Compound & Symmetry & System & Theory & Remark & Result \\
\hline
gaseous SnMe3Br & - & name: bromotrimethyltin & binary-encounter-Bethe (BEB) theory on G0W0 levels//ωB97X-D3(BJ) & not checked against measurements & Maxwellian-averaged ionization rate coefficient at an electron temperature of 2 eV 5.5e-16 m³/s; Maxwellian-averaged ionization rate coefficient at an electron temperature of 3 eV 4.5e-15 m³/s; Maxwellian-averaged ionization rate coefficient at an electron temperature of 5 eV 2.8e-14 m³/s; Maxwellian-averaged ionization rate coefficient at an electron temperature of 10 eV 1.4e-13 m³/s \\
tetragonal α-cristobalite SiO2(101) with a surface OCH3 coverage of 4.9 per nm² & - & one impact of a neutral 25 eV Ar atom, normally incident, straight-line path 2.00 Å from one H at a height of 1.9 Å above the top and 1.51 Å from a second H at a height of 0.6 Å above the top, Ts = 0 K, depth positive into the host from its highest atom, negative above & r2SCAN molecular dynamics & the total energy wasn't well conserved; one trajectory, not a mean & kinetic energy of the target slab 37.5 fs into the simulation 1.97 eV; kinetic energy of the target slab 44 fs into the simulation 2.97 eV; kinetic energy of the target slab 66.1 fs into the simulation 5.74 eV; kinetic energy of the target slab 93 fs into the simulation 6.58 eV; kinetic energy of the target slab 103.2 fs into the simulation 9.43 eV; kinetic energy of the target slab 171.6 fs into the simulation 5.80 eV \\
bare GaN(10-10) & - & ordered monolayer of the carboxylic acid C13H10O2 (R-COOH → RCOO* + H*, R = biphenyl-4-yl, H* on a surface anion), 3.04 molecules per nm², 1 per cell & r2SCAN+rVV10 on rev-vdW-DF2 geometries & not checked against measurements & reaction energy per molecule relative to the uncoated surface and gas-phase molecules (negative = favorable) -4.44 eV \\
gaseous PdF(hfac)⁺ & - & cation of: fluoro(hexafluoroacetylacetonato)palladium & ωB97M-V//ωB97X-D3(BJ) & - & multiplicity of the electronic ground state 2 \\
monoclinic ZrO2 & P21/c & Ru_{Zr}, charge -3, spin 1/2, about C1 symmetry, nucleus: O with 1 Ru at 1.98 Å and 2 Zr at 1.98 to 2.08 Å, 1.98 Å from the atom with the most spin & DD-PBE0 on HSE06 geometries & this charge is never the stable one & ¹⁷O Fermi contact term -1.57 MHz; anisotropic ¹⁷O hyperfine coupling constant b (A∥ = a + 2b) -9.45 MHz; quadrupolar coupling constant χ of oxygen-17 -2.13 MHz; net spin within the atom's Voronoi cell 0.062 electrons \\
TiO2 & P42/mnm & rutile-type structure, shear on (010) along [001], other stresses relaxed & RPBE & past the first instability in r2SCAN & shear stress based on instantaneous area at a shear strain γ of 24.5% 22.3 GPa; shear stress based on instantaneous area at a shear strain γ of 28% 23.7 GPa; shear stress based on instantaneous area at a shear strain γ of 31.5% 24.0 GPa; shear stress based on instantaneous area at a shear strain γ of 33.2% 23.6 GPa; shear stress based on instantaneous area at a shear strain γ of 35% 22.7 GPa \\
cluster of 5 Fe atoms on Si(111) with each top Si atom bonded to one CH3 & - & minimum-energy configuration found, non-reacted with the surface & rev-vdW-DF2 & the same calculation in r2SCAN+rVV10 missed its lab check; may include a change of the surface itself; an atom lies within the surface; the lowest form lies wholly beneath the top layer; a cluster reacted with the surface in this method; the flat form isn't level & energy released per atom when isolated adatoms aggregate into the cluster (positive if exothermic) 0.65 eV; energy to remove one atom from the cluster as an isolated adatom 1.24 eV; E/atom above the bulk metal 1.05 eV; binding energy per atom relative to free atoms (positive = bound) 3.98 eV; energy required to break up into separate 3- and 2-atom clusters on the surface 2.23 eV \\
amorphous oxide with a metal composition of In:Ga:Zn = 5:1:6 & - & O atom (neighbours Zn at 1.85 Å (which has 3 O), Ga at 1.85 Å (4 O), Zn at 2.00 Å (4 O), Zn at 2.40 Å (4 O); 3.93 Å from the defect) at an O vacancy (charge +2; the missing O was bonded to 1 In and 3 Zn; nearest metals Zn at 2.2 Å, In at 2.3 Å, Zn at 2.3 Å, Zn at 2.9 Å and Zn at 3.7 Å) & LAK ΔSCF on r2SCAN geometries & not checked against measurements; a learned potential made the glass; includes a lasting rearrangement of the glass; without the cell's charged background, about 0.2 eV higher per unit of positive charge & ΔEB(O 1s) with respect to the pristine-film O average 0.87 eV \\
adsorbed Ru(acac)2(CO)2 → adsorbed Ru(acac)(CO)2 + adsorbed acac on Ru(10-15) pre-covered by CH3 at 4.1 nm⁻² & - & 1.69 nm² cell, acac: acetylacetonate & harmonic transition-state theory on optB88-vdW//rev-vdW-DF2 & the same calculation in rev-vdW-DF2 missed its lab check on clean surfaces' barriers; DFT didn't follow the whole path; may be too fast, as any rise to the separated fragments isn't counted & log10 of the forward rate constant in s⁻¹ at 200 °C 6.0; log10 of the forward rate constant in s⁻¹ at 300 °C 7.1; log10 of the forward rate constant in s⁻¹ at 400 °C 7.8 \\
bare Ta(110) slab & - & Cl atom (in Cl4Ta; bonded to Ta, and to Ta of the surface; one of 2 alike) of the adsorbed product of the step TaCl5 → TaCl4* + Cl*, surface coverage 0.81 nm⁻² & PBEsol ΔSCF on r2SCAN+rVV10 geometries & its lab check passed, but had no case like this; the product may have lower forms & binding energy of the Cl 2p3/2 photoemission line (zero at the Fermi level, calibrated using one measured line) 199.23 eV \\
bare Co(0001) slab & - & C atom (in C2H5; bonded to 2 H and C, and to 3 Co of the surface; one of 2 alike) of the adsorbed product of the step ZnEt* → Zn* + Et* (earlier: ZnEt2 dissociates at its bond to Et), surface coverage 1.19 nm⁻² & PBEsol ΔSCF on r2SCAN+rVV10 geometries & its lab check passed, but had no case like this; the product may have lower forms & binding energy of the C 1s photoemission line (zero at the Fermi level, calibrated using one measured line) 284.23 eV \\
F on N's site with added H near the interface of Al2O3 on GaN(0001) & - & 0.4 Å into the GaN from its (0001) gallium-face interface with Al2O3 (interface 1) & r²SCAN & one site in one model; not checked against measurements & H binding energy (positive if bound) relative to interstitial H 5.1 Å into GaN, Fermi level at the GaN VBM 0.50 eV; dissociation energy to interstitial H 5.1 Å inside the GaN, Fermi level at the middle of the GaN band gap 0.83 eV \\
dissociation of adsorbed MoOF4 into adsorbed MoOF3 and F on B-precovered Mo(110) (23.2 B atoms per nm²) & - & 1.12 nm² surface supercell & optB88-vdW//rev-vdW-DF2 & the same calculation in rev-vdW-DF2 missed its lab check on clean surfaces' barriers; DFT didn't follow the whole path & forward barrier Ea,fwd, referenced to the adsorbed reactant 0.15 eV; Ea,app (from the gas-phase reactant) -0.55 eV \\
amorphous Ga-Zn oxide (Ga:Zn = 5:1) & - & O atom (neighbours Ga at 1.84 Å (which has 4 O), Ga at 1.84 Å (3 O), Zn at 1.89 Å (4 O); 2.61 Å from the defect) at an O vacancy holding one H (charge -1; as H on metal; the missing O was bonded to 3 Ga; nearest metals Ga at 1.8 Å, Ga at 1.8 Å, Ga at 1.9 Å, Zn at 3.6 Å and Ga at 3.6 Å) & r2SCAN ΔSCF & not checked against measurements; a learned potential made the glass; metals trap two of the electrons; without the cell's charged background, about 0.2 eV higher per unit of positive charge & ΔEB(O 1s) with respect to the pristine-film O average -0.30 eV \\
Al2SbAs & P-4m2 & Mn on Al's site, an ordered alloy, with the pure elements as reservoirs & r2SCAN+rVV10 with HSE06 band edges & not checked against measurements & ΔHf (EF = E_VBM + Eg/2) 0.82 eV; stable charge state q at midgap EF -1 e \\
rutile SnO2 & - & N_{O}-N_{O} associate, charge -1, spin 1/2, about Cs symmetry, nucleus: Sn with 1 N at 2.01 Å and 5 O at 2.09 to 2.10 Å, 3.57 Å from the atom with the most spin & r2SCAN on HSE06 geometries & - & net spin within the atom's Voronoi cell -0.002 electrons \\